First-principles data

Crystal & Space group & System & Method & Remark & Interatomic separation r(Ce-C) for the 4 C atoms closest to Ce [Å] & Longitudinal force constant ΦL(Ce–C) for the 4 C atoms nearest to Ce [eV/Å²] \\
\hline
C & Fd-3m & Ce on C's site, neutral & HSE & from a small supercell, whose images affect the defect strongly & 1.98 & 25.0 \\